crystal  symmetry  system  theory  remark  result
orthorhombic Ir2Si  Pnma  r²SCAN geometry, b < a < c setting  HSE06 + Boltzmann transport with a constant mean free path  not checked against measurements  orbital magnetoresistance with the field perpendicular to the current (three-axis average, field × mean free path = 100 T nm) 1.4 %; orbital magnetoresistance with the field perpendicular to the current (three-axis average, field × mean free path = 1000 T nm) 36 %; relative resistivity change from orbital motion in a longitudinal magnetic field, averaged over three axes at Bℓ = 100 T nm 0.76 %; relative resistivity change from orbital motion in a longitudinal magnetic field, averaged over three axes at Bℓ = 1000 T nm 21 %
non-crystalline SiO2 with 4.1 surface OH groups per square nanometer  -  Mo(CO)6 adsorbed on a full inhibitor layer of butyltrihydroxysilane (bound by Si(nBu)(OH)3 + H* → SiC4H11O2* + H2O; 2.8 per nm²), 1.45 nm² supercell  transition-state theory on ωB97M-V//r2SCAN+rVV10  not checked against measurements; one patch of a glass that a learned potential made; the slab has a lower form; with estimated vibrations  Ea(molecular desorption, 250 °C) in the Arrhenius rate law 0.61 eV; log10 of the molecular desorption rate constant in s⁻¹ at 150 °C 9.1; log10 of the molecular desorption rate constant in s⁻¹ at 250 °C 10.5; log10 of the molecular desorption rate constant in s⁻¹ at 350 °C 11.5
CH3C(CH2)(CH3)NH2* → CH3C(CH)(CH3)NH2* + H* on Ru(0001)  -  -  harmonic transition-state theory on rev-vdW-DF2  this method missed its lab check on barriers  log₁₀ of the forward rate constant kf (s⁻¹) at 200 °C 10.5; log₁₀ of the forward rate constant kf (s⁻¹) at 300 °C 11.0; log₁₀ of the forward rate constant kf (s⁻¹) at 400 °C 11.4; log₁₀(k_−1/s⁻¹), reverse step, per site with θ = 1 for each reacting adsorbate, T = 300 °C 6.8
diamond cubic Si  Fd-3m  Au on Si's site next to interstitial F, charge 0, C1 symmetry, local vibrational mode: the only one found about its light atoms, mainly a stretch of Si-F  r2SCAN  the ground state's spin is unsure; further local modes may be missing  harmonic frequency shift on substituting ³⁰Si for ²⁸Si at a neighboring site 1.61 Å from the defect F atom -10.2 1/cm
clean NiAl(110) surface  -  surface Al atom (bonded to 6 Ni and 2 Al, and to O of the adsorbate; 0.2 Å above the adsorbate-free surface's top heavy atom) beside reacted MoOCl4 (split into Cl3MoO (on Al and Ni) and Cl (on Al and Ni)), surface coverage 1.08 nm⁻²  PBEsol ΔSCF on r2SCAN+rVV10 geometries  its lab check passed, but had no case like this; its calibration, in a metal, may not carry over; other products may be lower  binding energy Eb of the aluminum 2p3/2 level with respect to the Fermi energy after calibration to one experimental line 72.95 eV
aqueous conversion of [B(HO2)2(OH)2]⁻ (tetrahedral, singlet, ligand bound by 2 O, protonated at O ×2) to [B(HO2)(O2)(OH)]⁻ (tetrahedral, singlet, ligand bound by 3 O, protonated at O)  -  balanced by liquid water; ligand, in any protonation state: peroxide  r2SCAN-D4/SMD//B3LYP-D4 with no outer waters  not checked against measurements  standard ΔG at 25 °C 20.6 kJ mol⁻¹
InP (F-43m) with Mg replacing 3.7% of the In atoms (7.3×10²⁰ cm⁻³)  -  non-SOC calculation, ordered array of charge-neutral dopants, undoped r2SCAN+rVV10 cell parameters  HSE06 on r2SCAN geometries  not checked against measurements  M_rms·V_cell for dopant scattering of holes (q = 0.62 Å⁻¹, states 0.28 eV from Ev) 7 eV Å³
cubic Nb  Im-3m  H at a vacancy trap site, H at a site neighboring 5 Nb  PBEsol on rescaled r2SCAN geometries  -  vacancy trapping energy of interstitial hydrogen neglecting zero-point energy (positive when trapping is favorable) 0.37 eV; H–vacancy binding energy (relative to interstitial H, positive for attraction, with r2SCAN ZPE correction) 0.45 eV
gas-phase dissociative electron attachment e⁻ + Si(nPr)(OMe)2 → Si(OMe)2 + nPr⁻  -  -  PBE0-D3(BJ)//ωB97X-D3(BJ)  not checked against measurements  thermochemical threshold at 0 K 1.83 eV
monoclinic HfO2(001) film with TaC(001) top and bottom electrodes  -  Hf atom (bonded to 6 O at 2.02 to 2.24 Å and 1 C at 2.74 Å; 2.8 Å into the monoclinic HfO2(001) from the electrode's outer plane) in a stack  r2SCAN ΔSCF  atoms' shifts narrowly missed their lab check; one small model of the interface; a final state screened by an electron from the metal, up to 1 eV under the poorly screened one; the oxide's binding energies are probably too high  Hf 4f chemical shift with respect to HfF4 vapour (solid's binding energy from the Fermi level, vapour's from the vacuum level) -8.27 eV
amorphous In-Ga-Zn oxide (In:Ga:Zn = 2:1:1)  -  O atom (bonded to 2 In, 1 Ga and 1 Zn; 3.28 Å from the defect) at interstitial H (charge -1; as a hydroxyl; nearest metals Zn at 2.5 Å, Zn at 2.6 Å, In at 2.6 Å, In at 2.8 Å and Ga at 2.8 Å)  r2SCAN  such values missed their lab check; a learned potential made the glass; metals trap two of the electrons, and in HSE06 such forms are almost never as stable as charge +1; includes a lasting rearrangement of the glass  C_Q(¹⁷O) -2.03 MHz; quadrupolar asymmetry 0.23
wurtzite AlN doped with 33.3% Gd on the cation sites  -  (0001) film, +3% epitaxial strain, one Al32Gd16N48 SQS supercell  PBEsol  not checked against measurements  piezoelectrically stiffened longitudinal sound velocity along the c axis 6.63 km s⁻¹
the aqueous equilibrium [TaF4(OH)2]⁻ ⇌ [TaOF4(OH)]²⁻ + H⁺  -  -  r2SCAN-D4/SMD//B3LYP-D4 with no outer waters and a literature proton hydration energy  the same calculation in ωB97M-V/SMD missed its lab check; the method's mean absolute error on like measurements is 4.0 log units  pKa value at 25 °C 10.7
t-Hf0.5Zr0.5O2:Cd (P42/nmc) with 3.12% Cd on the cation sublattice and 1.56% charge-compensating V_O on the O sublattice  -  zero stress, one Zr16Hf15CdO63 special quasirandom structure (SQS)  HSE06  not checked against measurements  calculated E_gap (counting any defect levels) 5.23 eV
underdense amorphous InGaZnO4 of density 5.53 g/cm³  -  O atom (neighbours Ga at 1.85 Å (which has 4 O), In at 2.07 Å (4 O), In at 2.16 Å (5 O); 2.84 Å from the defect) at an O vacancy (charge +2; the missing O was bonded to 1 In, 1 Ga and 1 Zn; nearest metals Ga at 1.8 Å, Zn at 1.8 Å, In at 2.2 Å, Zn at 2.8 Å and Zn at 3.3 Å), broadening = 1 eV, energy calibrated to expt. ZnO peak  LAK with a full core hole on r2SCAN geometries  not checked against measurements; a learned potential made the glass  O K-edge σ_abs at peak 1 of 4 0.83 Mb; maximum cross-section σ_max of O K-edge absorption peak 2 of 4 0.83 Mb; O K-edge NEXAFS cross section at the 3rd of 4 maxima 0.50 Mb; O K-edge NEXAFS peak height (absolute cross section, 4th of 4 peaks) 0.43 Mb
[Cu(C7H6N2)(OH)(H2O)3]⁺ cation in water  -  square pyramidal, doublet, ligand bound by 1 ring N, protonated at ring N; ligand, in any protonation state: benzimidazole  ωB97M-V/SMD//B3LYP-D4 with 12 explicit outer waters  -  net intrinsic atomic orbital charge of the outer-sphere water molecules 0.18 e